compound  system  method  remark  result
bare Cu(111) surface  reaction HfCp(NMe2)3 → C11H22HfN3* + H* (by C-H scission; HfCp(NMe2)3 = (cyclopentadienyl)tris(dimethylamido)hafnium) at a full inhibitor layer of butyltrihydroxysilane (bound by Si(nBu)(OH)3 → SiC4H11O3* + ½ H2; 5.4 per nm²), surface cell area 1.48 nm², p = 10 Pa  transition-state theory on r2SCAN+rVV10  not checked against measurements; a surface atom is drawn up, over an unknown barrier; from a constrained structure, not a true saddle; the reference layer relaxed to a lower form; with estimated vibrations  Arrhenius activation energy Ea with the adsorbed state as initial state, T = 250 °C 3.94 eV; log10 A (s⁻¹), reaction from the adsorbed state, 250 °C 12.7; log10 of the first-order rate constant for reaction of the adsorbed species, in s⁻¹, at 250 °C -25.2; log10 of the fraction of impinging molecules that react at 250 °C -39.9
bare W(110) surface  reaction WOCl4 → WOCl4* (between the inhibitors) at a full inhibitor layer of butanethiol (bound by BuSH → C4H9S* + ½ H2; 6.1 per nm²), less one molecule per cell,, surface cell area 1.48 nm², p = 10 Pa  transition-state theory on rev-vdW-DF2//r2SCAN+rVV10  not checked against measurements; a lower path may exist; from a constrained structure, not a true saddle; its electronic state is in doubt; the adsorbed precursor is ionized, so this holds only at about one per cell; the inhibitors move aside, over an unknown barrier; the reference layer relaxed to a lower form; the top may be a constrained point on the way into the layer; with estimated vibrations  Arrhenius activation energy Ea with the adsorbed state as initial state, T = 400 °C 0.23 eV; log10 of the first-order rate constant for reaction of the adsorbed species, in s⁻¹, at 400 °C 10.5
bare Rh(111)  reaction [C6H6N]* + Ru(tmm)(CO)3 → [C6H6N]Ru(tmm)(CO)2* + CO (Ru(tmm)(CO)3 = tricarbonyl(trimethylenemethane)ruthenium) at a full inhibitor layer of aniline (bound by aniline → C6H6N* + ½ H2; 3.0 per nm²), less one molecule per cell,, 0.99 nm² cell, gas at 10 Pa  transition-state theory on r2SCAN+rVV10  not checked against measurements; from a constrained structure, not a true saddle; r2SCAN+rVV10's magnetism here may be an artefact; with estimated vibrations  Arrhenius activation energy Ea with the adsorbed state as initial state, T = 250 °C 0.22 eV; log10 A (s⁻¹), reaction from the adsorbed state, 250 °C 11.3; log10 of the first-order rate constant for reaction of the adsorbed species, in s⁻¹, at 250 °C 9.2; base-10 logarithm of the reverse rate coefficient in s⁻¹ at 250 °C 1.1; log10(forward TOF / s⁻¹) at 250 °C, without the back reaction 2.8
OH-terminated amorphous HfO2 (6.7 OH nm⁻²)  reaction O-H* + LaCp3 → O-La(C5H5)2* + CpH (LaCp3 = tris(cyclopentadienyl)lanthanum), surface cell area 1.19 nm², p = 10 Pa  transition-state theory on rev-vdW-DF2//r2SCAN+rVV10  this method missed its lab check on sticking probabilities; one patch of a glass that a learned potential made  Arrhenius activation energy Ea with the adsorbed state as initial state, T = 250 °C 0.32 eV; log10 of the first-order rate constant for reaction of the adsorbed species, in s⁻¹, at 250 °C 9.6; base-10 logarithm of the reverse rate coefficient in s⁻¹ at 250 °C 6.4; log10 of the fraction of impinging molecules that react at 250 °C 0.0
bare Pt(111) surface  reaction C4H9S* + H2 → BuSH + H* at a full inhibitor layer of butanethiol (bound by BuSH → C4H9S* + ½ H2; 5.4 per nm²), surface cell area 1.67 nm², p = 10 Pa  transition-state theory on optB88-vdW//r2SCAN+rVV10  r2SCAN+rVV10 missed its lab check on layers' densities and losses; a lower path may exist; the reference surface relaxed to a lower form  Arrhenius activation energy Ea with the adsorbed state as initial state, T = 250 °C 0.83 eV; log10 of the first-order rate constant for reaction of the adsorbed species, in s⁻¹, at 250 °C 1.2; base-10 logarithm of the reverse rate coefficient in s⁻¹ at 250 °C 11.1; log10 of the fraction of impinging molecules that react at 250 °C -10.0
amorphous WO3 with 4.1 OH per nm² (a model of tungsten's native oxide), carrying the product of O-H* + MoCp2H2 → O-MoH2(C5H5)* + CpH  reaction MoH2(C5H5)* + H2 → MoH3(C5H5)* + H* (with that H on an atom that held the fragment), surface cell area 1.46 nm², p = 10 Pa  transition-state theory on optB88-vdW//r2SCAN+rVV10  not checked against measurements; a higher saddle may lie on the way; an unconfirmed saddle; one patch of a glass that a learned potential made  Arrhenius activation energy Ea with the adsorbed state as initial state, T = 250 °C 0.90 eV; log10 of the first-order rate constant for reaction of the adsorbed species, in s⁻¹, at 250 °C 2.1; log10(forward TOF / s⁻¹) at 250 °C, without the back reaction -5.9
Si0.5Ge0.5(100)(2×1) at 1 ML H coverage (one H on each dimer atom)  reaction Ge-H* + GeCl4 → Ge-Cl* + GeHCl3, surface cell area 1.22 nm², p = 10 Pa  transition-state theory on rev-vdW-DF2//r2SCAN+rVV10  this method missed its lab check on sticking probabilities; a lower path may exist; one random arrangement of the alloy  Arrhenius activation energy Ea with the adsorbed state as initial state, T = 250 °C 0.95 eV; log10 of the first-order rate constant for reaction of the adsorbed species, in s⁻¹, at 250 °C 3.2; base-10 logarithm of the reverse rate coefficient in s⁻¹ at 250 °C 0.3; log10 of the fraction of impinging molecules that react at 250 °C -10.6
OH-terminated amorphous Al2O3 (7.2 OH nm⁻²)  reaction O-H* + MoO2(acac)2 → O-MoO2(acac)* + Hacac (MoO2(acac)2 = bis(acetylacetonato)dioxomolybdenum) at a full inhibitor layer of acetylacetone (enol) (bound by Hacac + OH* → C5H7O2* + H2O; 3.6 per nm²), less one molecule per cell,, surface cell area 1.11 nm², p = 10 Pa  transition-state theory on optB88-vdW//r2SCAN+rVV10  not checked against measurements; crowded by its periodic images; from a constrained structure, not a true saddle; one patch of a glass that a learned potential made; the inhibitors move aside, over an unknown barrier; the slab has a lower form; the top may be a constrained point on the way into the layer; with estimated vibrations  Arrhenius activation energy Ea with the adsorbed state as initial state, T = 250 °C 1.16 eV; log10 of the first-order rate constant for reaction of the adsorbed species, in s⁻¹, at 250 °C -1.2
bare cubic-phase TaN(100) with a distortion  reaction MoCl5 → MoCl4* + Cl*, surface cell area 1.54 nm², p = 10 Pa  transition-state theory on optB88-vdW//r2SCAN+rVV10  r2SCAN+rVV10 missed its lab check on sticking probabilities; from a constrained structure, not a true saddle; includes a rearrangement of the surface; its electronic state is in doubt; the ideal slab's distortion is peculiar to this cell; with estimated vibrations  Arrhenius activation energy Ea with the adsorbed state as initial state, T = 250 °C 0.79 eV; log10 of the first-order rate constant for reaction of the adsorbed species, in s⁻¹, at 250 °C 5.0
OH-terminated amorphous SiO2 (4.1 OH nm⁻²)  reaction C8H18O3P* + H2 → OctPO3H2 + H* at a full inhibitor layer of octylphosphonic acid (bound by OctPO3H2 + OH* → PC8H18O3* + H2O; 4.1 per nm²), surface cell area 1.45 nm², p = 10 Pa  transition-state theory on HSE06-D3(BJ)//r2SCAN+rVV10  r2SCAN+rVV10 missed its lab check on layers' densities and losses; one patch of a glass that a learned potential made; the reference surface relaxed to a lower form; the slab has a lower form  Arrhenius activation energy Ea with the adsorbed state as initial state, T = 250 °C 1.57 eV; log10 of the first-order rate constant for reaction of the adsorbed species, in s⁻¹, at 250 °C -3.7; base-10 logarithm of the reverse rate coefficient in s⁻¹ at 250 °C 5.8; Arrhenius-form activation energy for release of the gaseous product from the surface at 250 °C 1.33 eV; log10 of the desorption rate constant of the gaseous product in s⁻¹ at 250 °C 8.7; log10 of the fraction of impinging molecules that react at 250 °C -17.4
bare Ru(0001)  reaction Ru(EtCp)2 → C14H17Ru* + H* (by C-H scission; Ru(EtCp)2 = bis(ethylcyclopentadienyl)ruthenium) at a full inhibitor layer of imidazole (bound by imidazole → C3H3N2* + ½ H2; 4.4 per nm²), less one molecule per cell,, 1.57 nm² cell, gas at 10 Pa  transition-state theory on rev-vdW-DF2//r2SCAN+rVV10  not checked against measurements; with estimated vibrations  Arrhenius activation energy Ea with the adsorbed state as initial state, T = 250 °C 0.36 eV; log10 of the first-order rate constant for reaction of the adsorbed species, in s⁻¹, at 250 °C 9.3; log10 of the fraction of impinging molecules that react at 250 °C -2.6
a-Si3N4 with 4.3 F/nm² and 4.3 NH/nm²  reaction N-H* + Hf(OtBu)4 → N-Hf(OtBu)3* + tBuOH (Hf(OtBu)4 = tetrakis(tert-butoxo)hafnium), surface cell area 1.16 nm², p = 10 Pa  transition-state theory on rev-vdW-DF2//r2SCAN+rVV10  this method missed its lab check on sticking probabilities; crowded by its periodic images; its edge-sharing tetrahedra may be unusually reactive; one patch of a glass that a learned potential made; the slab has a lower form  Arrhenius activation energy Ea with the adsorbed state as initial state, T = 250 °C 0.67 eV; log10 of the first-order rate constant for reaction of the adsorbed species, in s⁻¹, at 250 °C 4.9; base-10 logarithm of the reverse rate coefficient in s⁻¹ at 250 °C 6.7; log10 of the fraction of impinging molecules that react at 250 °C -6.3
amorphous Ta2O5 with 4.7 OH per nm², carrying the product of O-H* + Ru(cymene)(chd) → O-Ru(cymene)(chd·H)*  reaction Ru(cymene)(chd·H)* + H2 → RuH(cymene)* + chd·H2, 1.27 nm² cell, gas at 10 Pa  transition-state theory on ωB97M-V//r2SCAN+rVV10  not checked against measurements; a higher saddle may lie on the way; a lower path may exist; one patch of a glass that a learned potential made; other bonds change too; the saddle may be that of another motion; the slab has a lower form  Arrhenius activation energy Ea with the adsorbed state as initial state, T = 250 °C 1.01 eV; log10 of the first-order rate constant for reaction of the adsorbed species, in s⁻¹, at 250 °C 2.0; base-10 logarithm of the reverse rate coefficient in s⁻¹ at 250 °C 10.1; log10 of the fraction of impinging molecules that react at 250 °C -10.8
bare TiN(100)  reaction [C4H9S]* + Ru(acac)2(CO)2 → [C4H9S]Ru(acac)2(CO)* + CO (Ru(acac)2(CO)2 = bis(acetylacetonato)dicarbonylruthenium) at a full inhibitor layer of butanethiol (bound by BuSH → C4H9S* + ½ H2; 5.6 per nm²), less one molecule per cell,, 1.78 nm² cell, gas at 10 Pa  transition-state theory on optB88-vdW//r2SCAN+rVV10  not checked against measurements; a higher saddle may lie on the way; a structure isn't fully relaxed; from a constrained structure, not a true saddle; its electronic state is in doubt; the products lie above the transition state; the reference layer relaxed to a lower form; with estimated vibrations  Arrhenius activation energy Ea with the adsorbed state as initial state, T = 250 °C 3.03 eV; log10 of the first-order rate constant for reaction of the adsorbed species, in s⁻¹, at 250 °C -19.5
4H-SiC(0001) with each outermost Si atom capped by a single OH  reaction O-H* + Hf(OtBu)4 → O-Hf(OtBu)3* + tBuOH (Hf(OtBu)4 = tetrakis(tert-butoxo)hafnium), surface cell area 1.80 nm², p = 10 Pa  transition-state theory on r2SCAN+rVV10  this method missed its lab check on sticking probabilities; on the hexagonally stacked one of this polytype's two terraces  Arrhenius activation energy Ea with the adsorbed state as initial state, T = 250 °C 0.41 eV; log10 A (s⁻¹), reaction from the adsorbed state, 250 °C 8.3; log10 of the first-order rate constant for reaction of the adsorbed species, in s⁻¹, at 250 °C 4.4; base-10 logarithm of the reverse rate coefficient in s⁻¹ at 250 °C 3.8; log10 of the fraction of impinging molecules that react at 250 °C -7.5
OH-terminated a-MoO3 (4.1 OH/nm²) as a model for molybdenum native oxide  reaction Mo(C6H6)2 → C12H11Mo* + H* (by C-H scission, and then H2O leaves to the gas, taking the surface's OH with it), surface cell area 1.46 nm², p = 10 Pa  transition-state theory on HSE06-D3(BJ)//r2SCAN+rVV10  r2SCAN+rVV10 missed its lab check on sticking probabilities; a higher saddle may lie on the way; a lower path may exist; a structure isn't fully relaxed; its electronic state is in doubt; one patch of a glass that a learned potential made; other bonds change too; the path was followed in a higher electronic state  Arrhenius activation energy Ea with the adsorbed state as initial state, T = 250 °C 0.46 eV; log10 of the first-order rate constant for reaction of the adsorbed species, in s⁻¹, at 250 °C 11.0; log10 of the fraction of impinging molecules that react at 250 °C 0.0
Co native oxide surface model: wurtzite CoO(0001), 5.7 OH/nm², all bridging  reaction O-H* + MoO2Cl2 → O-MoO2Cl* + HCl at a full inhibitor layer of 3-hexyne (bound by hexyne + H* → C6H11*; 2.8 per nm²), surface cell area 1.40 nm², p = 10 Pa  transition-state theory on rev-vdW-DF2//r2SCAN+rVV10  not checked against measurements; a higher saddle may lie on the way; an unconfirmed saddle; this method nearly closes the oxide's gap; with estimated vibrations  Arrhenius activation energy Ea with the adsorbed state as initial state, T = 400 °C 1.25 eV; log10 of the first-order rate constant for reaction of the adsorbed species, in s⁻¹, at 400 °C 2.6; log10 of the fraction of impinging molecules that react at 400 °C -11.3
OH-terminated amorphous InGaZnO4 (6.9 OH nm⁻²)  reaction O-H* + Hf(MeCp)2Me(OMe) → O-Hf(MeCp)2Me* + MeOH (Hf(MeCp)2Me(OMe) = methoxo(methyl)bis(methylcyclopentadienyl)hafnium), surface cell area 1.16 nm², p = 10 Pa  transition-state theory on r2SCAN+rVV10  this method missed its lab check on sticking probabilities; one patch of a glass that a learned potential made; the slab has a lower form; with estimated vibrations  Arrhenius activation energy Ea with the adsorbed state as initial state, T = 250 °C 0.48 eV; log10 A (s⁻¹), reaction from the adsorbed state, 250 °C 13.7; log10 of the first-order rate constant for reaction of the adsorbed species, in s⁻¹, at 250 °C 9.0; base-10 logarithm of the reverse rate coefficient in s⁻¹ at 250 °C 4.7; log10 of the fraction of impinging molecules that react at 250 °C 0.0
bare Co(0001) surface  reaction C5H14NSi* + H2O → SiMe3(NMe2) + OH* at a full inhibitor layer of (dimethylamino)trimethylsilane (bound by SiMe3(NMe2) → SiC5H14N* + ½ H2; 2.0 per nm²), surface cell area 1.47 nm², p = 10 Pa  transition-state theory on r2SCAN+rVV10  this method missed its lab check on layers' densities and losses  Arrhenius activation energy Ea with the adsorbed state as initial state, T = 250 °C 0.70 eV; log10 A (s⁻¹), reaction from the adsorbed state, 250 °C 11.8; log10 of the first-order rate constant for reaction of the adsorbed species, in s⁻¹, at 250 °C 5.1; base-10 logarithm of the reverse rate coefficient in s⁻¹ at 250 °C 0.5; Arrhenius-form activation energy for release of the gaseous product from the surface at 250 °C 0.76 eV; log10 A (s⁻¹) for desorption of the gaseous product at 250 °C 17.4
amorphous TiO2 with 4.1 OH per nm², carrying the product of Ru(acac)2(CO)2 → Ru(acac)2(CO)* + CO  reaction Ru(acac)2(CO)* + H2 → RuH(acac)(CO)* + Hacac, surface cell area 1.46 nm², p = 10 Pa  transition-state theory on rev-vdW-DF2//r2SCAN+rVV10  not checked against measurements; one patch of a glass that a learned potential made  Arrhenius activation energy Ea with the adsorbed state as initial state, T = 250 °C 0.87 eV; log10 of the first-order rate constant for reaction of the adsorbed species, in s⁻¹, at 250 °C 1.6; log10 of the fraction of impinging molecules that react at 250 °C -12.5
Si(100)-(2×1), with one OH and one H on each dimer, and every OH on the same side of the row  reaction O-H* + MoCl5 → O-MoCl4* + HCl, 1.18 nm² cell, gas at 10 Pa  transition-state theory on HSE06-D3(BJ)//r2SCAN+rVV10  r2SCAN+rVV10 missed its lab check on sticking probabilities; a lower, reacted state exists; includes a surface proton's move; other bonds change too  Arrhenius activation energy Ea with the adsorbed state as initial state, T = 250 °C 0.76 eV; log10 of the first-order rate constant for reaction of the adsorbed species, in s⁻¹, at 250 °C 7.3
Mo(110) with a (2×1) overlayer of 0.5 ML O in threefold hollow sites  reaction MoF6 → MoF5* + F*, surface cell area 1.12 nm², p = 10 Pa  transition-state theory on r2SCAN+rVV10  this method missed its lab check on sticking probabilities; from a constrained structure, not a true saddle; includes a rearrangement of the surface; its electronic state is in doubt; with estimated vibrations  Arrhenius activation energy Ea with the adsorbed state as initial state, T = 250 °C 0.73 eV; log10 A (s⁻¹), reaction from the adsorbed state, 250 °C 13.4; log10 of the first-order rate constant for reaction of the adsorbed species, in s⁻¹, at 250 °C 6.4; log10(forward TOF / s⁻¹) at 250 °C, without the back reaction 4.2
hydroxylated m-ZrO2(-111), bridging OH coverage 4.5 nm⁻²  reaction C2H5O* + H2O → EtOH + OH* at a full inhibitor layer of ethanol (bound by EtOH + OH* → C2H5O* + H2O; 4.5 per nm²), surface cell area 1.33 nm², p = 10 Pa  transition-state theory on HSE06-D3(BJ)//r2SCAN+rVV10  r2SCAN+rVV10 missed its lab check on layers' densities and losses; a lower path may exist  Arrhenius activation energy Ea with the adsorbed state as initial state, T = 250 °C 0.78 eV; log10 of the first-order rate constant for reaction of the adsorbed species, in s⁻¹, at 250 °C 5.4; base-10 logarithm of the reverse rate coefficient in s⁻¹ at 250 °C 12.9; log10 of the fraction of impinging molecules that react at 250 °C -2.3
amorphous Si2N2O with 1.7 NH2, 3.4 OH and 3.4 NH per nm²  reaction O-H* + Ru(EtCp)2 → O-Ru(EtCp)* + EtCpH (Ru(EtCp)2 = bis(ethylcyclopentadienyl)ruthenium) at a full inhibitor layer of (dimethylamino)trimethylsilane (bound by SiMe3(NMe2) + H* → SiC3H9* + C2H7N; 2.5 per nm²), less one molecule per cell,, 1.18 nm² cell, gas at 10 Pa  transition-state theory on rev-vdW-DF2//r2SCAN+rVV10  not checked against measurements; its edge-sharing tetrahedra may be unusually reactive; one patch of a glass that a learned potential made; the slab has a lower form; with estimated vibrations  Arrhenius activation energy Ea with the adsorbed state as initial state, T = 250 °C 2.60 eV; log10 of the first-order rate constant for reaction of the adsorbed species, in s⁻¹, at 250 °C -12.2; base-10 logarithm of the reverse rate coefficient in s⁻¹ at 250 °C 9.7; log10 of the fraction of impinging molecules that react at 250 °C -25.3